DFT results

r²SCAN-D4//PBE0-D3(BJ) predicts that the gas-phase reaction Ru(MeCp)2 → Ru(MeCp) + MeCp (remark: not checked against measurements) has a BDE_298 of 562.0 kJ mol⁻¹.
HSE06 on r²SCAN+rVV10 geometries predicts that wurtzite AlN with 33.3% In on the cation sublattice ((0001) film at +3% biaxial strain, one quasi-random Al32In16N48 cell, lowest unconstrained path found for polarization reversal in 48 formula units) has a calculated E$_{gap}$ (at the transition state) of 2.67 eV.
r2SCAN gives an O atom (neighbours Ga at 1.83 Å (which has 3 O), Ga at 1.86 Å (4 O), Zn at 1.98 Å (4 O); 3.03 Å from the defect) at an O vacancy holding two H (charge +1; as H2; the missing O was bonded to 3 Ga; nearest metals Ga at 1.9 Å, Ga at 2.4 Å, Ga at 2.8 Å, Ga at 3.0 Å and Ga at 3.2 Å) in non-crystalline In–Ga–Zn oxide with [In]:[Ga]:[Zn] = 1:4:1 (remark: a learned potential made the glass; this form is never the stable one in HSE06) a s-like net spin within the atom's PAW radius of 0.007 electrons and a p contribution to the atom's net spin in its projector augmented-wave (PAW) sphere of 0.051 electrons.
HSE06 predicts that fluorine at an interstitial site in IGZO (InGaZnO$_{4}$) (P2/m) (Ga and Zn ordered in rows, charge +2, spin 3/2, about Cs symmetry, nucleus: In with 6 O at 2.14 to 2.25 Å, 6.61 Å from the atom with the most spin, mean of 2 alike) has a ∫(ρ↑ − ρ↓) dV over the atom's Voronoi cell of -0.001 electrons.